DFT results

r2SCAN predicts that MoPt₄Cu (#12) has an EFG asymmetry (Mo) of 0.37. r²SCAN+rVV10 gives Ga₂Te₂S (#9) a one-dimensional rms displacement of Ga atoms at 0 K of 0.046 Å, a one-dimensional rms displacement of Te atoms at 0 K of 0.043 Å and a one-dimensional rms displacement of S atoms at 0 K of 0.054 Å.